{"compound": "cobalt nickel germanide (CoNiGe)", "system": "(10-10)-oriented slab, ca. 11 Å thick, in the ordered crystal's own setting, outermost Co sites occupied by Ir", "method": "r2SCAN meta-GGA", "remark": "doubtful", "work function [eV]": 4.94}
{"compound": "Zr-Pt-Ga compound Zr4PtGa", "space_group": "P4/mcc", "system": "(101) surface, t_film = 8.4 Å", "method": "HSE06 hybrid DFT", "work function [eV]": 3.63}
{"compound": "Co-Pt compound Co4Pt", "space_group": "I4/m", "system": "(110) surface, t_film = 12.0 Å", "method": "r2SCAN meta-GGA", "work function [eV]": 4.15}
{"compound": "Bi2S2Se", "system": "neutral Bi vacancy in a sheet, 35-atom cell", "method": "DFT-LDA", "remark": "doubtful", "work function [eV]": 6.39}
{"compound": "UB2O6", "system": "substitutional Si on the B site in a sheet, 1 out of 6", "method": "DFT (PBEsol)", "work function [eV]": 4.91}
{"compound": "Nb6CN2", "system": "(10-10)-oriented slab, ca. 9 Å thick, in the ordered crystal's own setting, outermost Nb sites occupied by W", "method": "DFT-LDA", "work function [eV]": 4.68}
{"compound": "scandium gallium oxide (Sc3GaO)", "space_group": "P6_3/mmc", "system": "(10-10) surface, t_film = 10.5 Å", "method": "DFT (PBEsol)", "work function [eV]": 3.96}
{"compound": "niobium arsenide (NbAs2)", "space_group": "C2/m", "system": "(100) surface, t_film = 12.2 Å", "method": "WC", "work function [eV]": 4.85}
{"compound": "scandium palladium phosphide (ScPdP)", "space_group": "Pnma", "system": "(001) surface, t_film = 7.4 Å", "method": "TASK", "work function [eV]": 2.32}
{"compound": "V-Al compound V5Al", "space_group": "Cmmm", "system": "(100) surface, t_film = 8.6 Å", "method": "rev-vdW-DF2", "work function [eV]": 5.04}
{"compound": "Co-Al compound CoAl", "space_group": "P2_13", "system": "(001) surface, t_film = 9.1 Å", "method": "DFT (PBEsol)", "work function [eV]": 4.54}
{"compound": "ScTiIrNi", "space_group": "F-43m", "system": "(110) surface, 10.9 Å film", "method": "DFT (PBEsol)", "work function [eV]": 3.91}
{"compound": "Sc2HfNiCu2Al3", "space_group": "Amm2", "system": "(010) surface, t_film = 12.0 Å", "method": "mBEEF", "work function [eV]": 3.59}
{"compound": "Rh4NiZn", "space_group": "C2/m", "system": "(010) surface, 7.9 Å film", "method": "r2SCAN+rVV10", "work function [eV]": 4.31}
{"compound": "Zr3RhN", "space_group": "Cmcm", "system": "(110) surface, 9.4 Å film", "method": "r2SCAN+SOC", "work function [eV]": 3.28}
{"compound": "Nb-Mo compound Nb8Mo", "space_group": "I4/mmm", "system": "(110) surface, t_film = 13.8 Å", "method": "DFT (PBEsol)", "work function [eV]": 4.60}
{"compound": "lanthanum hydride (La2H5)", "space_group": "I4_1/amd", "system": "(110) surface, t_film = 3.9 Å", "method": "DFT (PBEsol)", "work function [eV]": 2.12}
{"compound": "Hf3Ni2Si4", "space_group": "C2/m", "system": "(010) surface, 7.8 Å film", "method": "HSE06 hybrid DFT", "work function [eV]": 4.42}
{"compound": "BaPd2Ge", "space_group": "R-3m", "system": "(11-20) surface, 8.7 Å film", "method": "DFT (PBEsol)", "work function [eV]": 3.36}
{"compound": "Zr-Ti-Ag compound ZrTiAg", "space_group": "P4/nmm", "system": "(110) surface, t_film = 9.8 Å", "method": "DFT-LDA", "work function [eV]": 3.88}
{"compound": "LaScPd2", "space_group": "P4/mmm", "system": "(110) surface, 9.5 Å film", "method": "DFT-LDA", "work function [eV]": 3.17}
{"compound": "Zn-Al compound ZnAl3", "space_group": "C2/m", "system": "(010) surface, t_film = 4.2 Å", "method": "HSE06 hybrid DFT", "work function [eV]": 4.33}
{"compound": "inverse Heusler Mn2FeGa", "space_group": "F-43m", "system": "(110) surface, t_film = 8.0 Å", "method": "r2SCAN meta-GGA", "remark": "doubtful", "work function [eV]": 4.61}
{"compound": "Hf2TaMoSi2", "space_group": "Pmn21", "system": "(100) surface, 7.0 Å film", "method": "r2SCAN meta-GGA", "work function [eV]": 4.01}